DFT results

* Sn3Ge3Se5Te (P4mm): GW (G0W0@r2SCAN) calculated band gap 0.3 eV